Q: What does PBEsol give for Mo_5 cluster on the clean W-terminated WC(0001) surface (lowest-energy structure found, unreacted with the surface) (remark: the same calculation in r2SCAN+rVV10 missed its lab check)?
A: The average adatom–adatom binding energy per atom of the cluster, isolated-adatom reference (positive = attractive) is 0.54 eV, the detachment energy of one atom to an isolated adatom is 0.51 eV, the ΔE per atom relative to bulk metal is 0.98 eV, the energy released per atom on forming the adsorbed cluster from free gas-phase atoms (positive if exothermic) is 6.14 eV and the fragmentation energy into adsorbed clusters of 3 and 2 atoms is 1.27 eV.

Q: What does ωB97M-V//ωB97X-D3(BJ) give for dissociative electron attachment to gas-phase B(SiCl3)Cl2 forming SiCl3⁻ and BCl2 (remark: not checked against measurements)?
A: The 0 K thermochemical threshold energy is 0.80 eV.

Q: What does LAK on r2SCAN geometries give for a metal with a share of the trapped electrons at an O vacancy (charge 0) in amorphous In-Ga oxide (In:Ga = 3:1) (remark: such values missed their lab check, which had only other elements; a learned potential made the glass; some sites may ionize in a larger cell; some sites aren't minima in HSE06; some sites include a lasting rearrangement of the glass)?
A: The mean magnitude of the ¹¹⁵In quadrupolar coupling constant C_Q over 16 sites where that atom is In is 239 MHz, the ¹¹⁵In C_Q magnitude (min. of 16 In sites) is 117 MHz, the magnitude of the ¹¹⁵In NQCC C_Q, highest of 16 In-occupied sites is 402 MHz, the standard deviation (1σ) of the magnitude of the ¹¹⁵In quadrupolar coupling constant C_Q over 16 In sites is 77 MHz, the mean magnitude of the ¹¹⁵In quadrupolar coupling constant C_Q over the 3 sites coordinated by 3 O is 340 MHz and the mean magnitude of the ¹¹⁵In quadrupolar coupling constant C_Q over the 8 sites coordinated by 4 O is 228 MHz.

Task: estimate the B2GP-PLYP-D3(BJ)//ωB97X-D3(BJ) result for gaseous Ru(Me-amd)⁻ (quintet, anion of: (N,N'-dimethylacetamidinato)ruthenium) (remark: the singlet is spin-contaminated, so the true gap may differ much).
Answer: Eel(S = 0) − Eel(S = 2) 0.29 eV

Q: What does r2SCAN give for an interstitial F atom (F(i)) in monoclinic HfO2 (C1 geometry, q = -1)?
A: The length of the shortest F–Hf bond at the defect center is 2.135 angstrom and the total spin magnetic moment is 0 Bohr magnetons.

Q: What does rev-vdW-DF2 give for the surface reaction MoO2Cl2(ads) + SiI3(ads) → MoO2Cl(ads) + SiClI3(ads) on Si-terminated Mo3Si(110) (remark: close to its periodic image, so may depend on the cell's size; further bonds break past the saddle)?
A: The breaking Mo-Cl bond distance at the TS is 3.54 angstrom, the r(Cl···Si) of the newly forming bond in the transition structure is 3.33 angstrom, the transition-state imaginary-mode wavenumber with immobile slab atoms, sign dropped is 36 cm⁻¹, the net adsorbate charge at the transition state from Bader analysis is -3.21 e and the E_ZPE(TS) − E_ZPE(IS) is -0.02 eV.

Task: estimate the r2SCAN+rVV10 result for AlMe2Cl adsorbed on bare α-Al2O3(1-102) (molecularly adsorbed at 0.82 per nm²) (remark: not checked against measurements).
Answer: E(adsorbate/surface) − E(surface) − ½E([AlMe2Cl]2) -2.36 eV

Task: estimate the rev-vdW-DF2 result for Al(Me-amd)Cl* → AlCl* + Me-amd* on the Al/Co-terminated CoAl(110) surface (Me-amd: N,N'-dimethylacetamidinate) (remark: this method missed its lab check).
Answer: activation energy from the adsorbed reactant 0.19 eV

Task: estimate the r2SCAN result for an interstitial H atom next to a Cu substitutional on Zn (H(i)–Cu(Zn)) in zincite (ZnO) (charge 0, Cs symmetry, local vibrational mode: the highest of 4, mainly a stretch of O-H).
Answer: harmonic vibrational wavenumber 3288 cm⁻¹, harmonic frequency with the defect's H replaced by D 2394 cm⁻¹ and harmonic vibrational frequency with ¹⁸O substituted for ¹⁶O at an O site 0.99 Å from the defect H atom 3277 cm⁻¹

Task: estimate the r2SCAN+rVV10 result for the reaction Hf(NMe2)4 → Hf(NMe2)3* + NMe2* (Hf(NMe2)4 = tetrakis(dimethylamido)hafnium) at a full inhibitor layer of benzaldehyde (bound by benzaldehyde → C7H5O* + ½ H2; 2.5 per nm²), less one molecule per cell, on bare Ru(0001) (1.57 nm² cell) (remark: the inhibitors move aside, over an unknown barrier).
Answer: QTAIM charge of the reacting Hf atom at the transition state 2.43 e and QTAIM charge of the reacting N atom at the transition state -1.06 e

Q: What does HSE06 + transition-state theory with r2SCAN prefactors give for an O vacancy in amorphous In-Zn oxide (In:Zn = 1:5) (150-atom sample no. 4) (remark: a learned potential made the glass; not checked against measurements; the highest saddle's energy is only estimated)?
A: The activation energy Ea for diffusion of the defect with charge +2 between 100 and 400 °C is 1.21 eV and the log10 of the frequency factor D0 for diffusion in cm²/s, charge +2, 100–400 °C is -0.9.

Task: estimate the r2SCAN + Landauer transport result for Σ3 (111)[1-10] symmetric tilt grain boundary of CsCl-structured NiAl with substitutional Co on Al sites (solute coverage 7.04 atoms/nm²) (remark: this method missed its lab check on pure metals' clean boundaries; the functionals differ widely on the added resistance; what a magnetic solute adds depends strongly on the functional; may not be converged).
Answer: spin-up resistance-area product 1.95 fΩ m² and RA of the spin-down channel alone 2.49 fΩ m²

Task: estimate the PBEsol ΔSCF on r2SCAN+rVV10 geometries result for an O atom (bonded to C; O-C 1.15 Å) of intact adsorbed tricarbonyl(1,3-cyclohexadiene)ruthenium on bare Cu(111) (coverage 1.14 per nm²) (remark: its lab check passed, but had no case like this; at best metastable, as a reacted form is lower).
Answer: binding energy of the O 1s photoemission line (zero at the Fermi level, calibrated using one measured line) 533.04 eV

Q: What does PBEsol give for an interstitial As atom (As(i)) in baddeleyite (ZrO2) (at the global minimum of its migration energy profile) (remark: not checked against measurements)?
A: The algebraically smallest eigenvalue of Pij, the elastic dipole tensor, in the -1 charge state with EF at the valence-band edge (positive if the crystal expands) is 8.6 eV, the intermediate principal component of the defect elastic dipole in charge state -1, Fermi energy at the valence-band maximum, positive for a defect that expands the host is 16.3 eV and the P1 in the -1 charge state for EF = Ev (elastic dipole principal values ordered P1 ≥ P2 ≥ P3, positive for dilatation of the crystal) is 25.9 eV.

Task: estimate the ωB97X-D3(BJ) result for gaseous Mg(NH2)(NEtMe) (name: amido(ethylmethylamido)magnesium).
Answer: distance from the Mg centre to the nearest ligand N atom 1.891 angstrom, center-to-ligand d_max(Mg–N) 1.902 angstrom and N–Mg–N interatomic angle 177 deg

Task: estimate the ωB97M-V/C-PCM//B3LYP-D4 result for the cleavage of the Ge–H bond in the germanium cluster model GeH(GeH3)2–H by HCl in aqueous solution (with 3 extra waters treated explicitly, 1 mol L⁻¹ preassembled etchant, direct pathway involving no adduct) (remark: this method missed its lab check; the change with temperature is unreliable; ωB97M-V's barriers for Ge and SiGe are far above those from measured etch rates).
Answer: log10 of the Eyring rate constant per bond (s⁻¹) at 80 °C and 1 M preassociated etchant -6.4